First-principles data

* Al3Zr (space group I4/mmm), free-standing 0.94 nm diameter [100] nanowire, D023 structure, 16 atoms per repeat, as Al12Zr4, 300 K, current along the wire: PBEsol on rescaled r²SCAN geometries (remark: not checked against measurements; its moments gain little, and may vanish with more k-points) ballistic conductance G_b with E_F shifted by -0.2 eV 4.43 G₀, ballistic conductance G_b with E_F shifted by -0.1 eV 3.80 G₀, ballistic conductance G_b with E_F shifted by +0.1 eV 5.87 G₀, ballistic conductance G_b with E_F shifted by +0.2 eV 5.11 G₀
* Nb3Al intermetallic (space group Pm-3n), freestanding 1.02-nm-diameter nanowire oriented along the [100] direction, 24 atoms per repeat, as Al6Nb18, 300 K, current along the wire: RPBE on rescaled r²SCAN geometries (remark: not checked against measurements) ballistic conductance G_b with E_F shifted by -0.2 eV 3.35 G₀, ballistic conductance G_b with E_F shifted by -0.1 eV 3.50 G₀, ballistic conductance G_b with E_F shifted by +0.1 eV 3.87 G₀, ballistic conductance G_b with E_F shifted by +0.2 eV 3.27 G₀